First-principles data

Crystal  Symmetry  System  Theory  Remark  Calculated band gap [eV]
ordered BaHf0.5Zr0.5S3  P4mm, No. 99  -  DFT-HSE06  -  1.3
MgTl2Cl4(100)  C2/m, No. 12  d_slab = 11.6 Å  DFT-HSE06  -  4.3
Ta3WMo(100)  C2/m, No. 12  d_slab = 13.1 Å  DFT-HSE06  -  0.0
Ti2PtAgAl2  P-6m2  (11-20) surface, 4.4 Å film  r2SCAN+SOC  -  0.0
Pd5Zn2Al  I4/mmm, No. 139  -  BEEF-vdW  -  0.0
FeAsSb  P2/m, No. 10  -  DFT-HSE06  doubtful  0.5
La3AgAu  Cmcm, No. 63  -  DFT (LDA)  -  0.0
In2GaTe3  I4/mmm  (110) surface, 6.1 Å film  DFT (LDA)  -  0.0
Ti2WCu  P4/mmm, No. 123  -  TASK  -  0.0
Hf2S3  -  slab cut parallel to the (010) plane, thickness ≈ 11 Å, O substituted for the outermost S  DFT-r2SCAN  -  0.0
KCNSe(010)  P2_1/c, No. 14  d_slab = 7.5 Å  HSE12  -  5.0
VPt3(311)  Pm-3m, No. 221  d_slab = 3.5 Å  DFT-HSE06  -  0.0
CoAg2Cu3  P-3m1, No. 164  -  DFT-PBEsol  -  0.0
ordered Sc0.5Al0.5N(11-20)  P3m1, No. 156  d_slab = 5.0 Å  HSE12  -  3.1
TiMo6(010)  Fmmm, No. 69  d_slab = 11.1 Å  DFT-r2SCAN  -  0.0
LaPd2Au(001)  Pmma, No. 51  d_slab = 6.8 Å  DFT-HSE06  -  0.0
Ti2WNi(110)  P4/mmm, No. 123  d_slab = 6.6 Å  r2SCAN+rVV10  -  0.0
Ru2Ir3Zn(101)  P4/mmm, No. 123  d_slab = 13.1 Å  DFT-HSE06  -  0.0
BeGeSb2  I-42d  (110) surface, 8.2 Å film  DFT-HSE06  -  0.5
Sr4Au2N(001)  I4/mmm, No. 139  d_slab = 15.7 Å  HISS  -  0.0
ordered Ba0.5Sr0.5HfO3  Pm, No. 6  -  r2SCANh  -  4.7
Mn2Ge  I4/mmm  (001) surface, 6.1 Å film  DFT-HSE06  -  0.0
HfMo3  Immm  -  DFT-HSE06  -  0.0
BaAg2GaGe  -  slab cut parallel to the (100) plane, ≈9-Å-thick layer with the outermost Ag substituted by Au, indices in the ordered crystal's lattice basis  DFT-HSE06  -  0.0